Crystal	Symmetry	Functional	Result
RaHBr	P4/nmm, no. 129	r2SCAN+rVV10	EFG tensor eigenvalue V_zz for Br -0.83 ×10²¹ V/m²; EFG asymmetry parameter η at the Br site 0.00; magnitude of C_Q(Br) 6.23 MHz; highest nuclear quadrupole resonance frequency of bromine 3.11 MHz
K₂PbCeS₄	P2/m, no. 10	r2SCAN+rVV10	average Bader charge of K 0.81 e; average Bader charge of Pb 1.06 e; average Bader charge of Ce 1.96 e; average Bader charge of S -1.16 e
Ca₂Pd₃AuAl₄	P4̄m2, no. 115	r2SCAN	width of the photon-energy range with hyperbolic dispersion 0.00 eV; ⟨ε_2^inter⟩ (800–2500 nm) 46
orthorhombic LaTaO₄	-	r2SCAN	11 component of the elastic stiffness tensor in Voigt notation 409 GPa; 12 component of the elastic stiffness tensor in Voigt notation 68.1 GPa; 13 component of the elastic stiffness tensor in Voigt notation 143 GPa; 22 component of the elastic stiffness tensor in Voigt notation 152 GPa; 23 component of the elastic stiffness tensor in Voigt notation 86.4 GPa; 33 component of the elastic stiffness tensor in Voigt notation 227 GPa